Calculated properties

When free-standing monolayer 1T-SnS2 is calculated with r2SCAN+rVV10 (remark: such values missed their lab check), the E_V relative to E_vac is -7.11 eV.
We ran HSE06//r2SCAN+rVV10 on aminated monoclinic HfO2(001), with 3.8 bridging NH2 and 3.8 bridging OH per nm² (remark: the surface is metastable, as it has a lower form; a thin slab's edges, which may be those of its other face) and found that its energy of the top of the valence band relative to the vacuum level is -6.57 eV and its CBM vs. vacuum is -1.33 eV.